Calculated properties

rMS-RPBEl gives a neutral Nb vacancy (site 2 of 3) in Nb10Si6C [P-31m, trigonal] (34-atom cell) a density of states within about 0.4 eV of the Fermi energy of 0.451 states/eV per atom.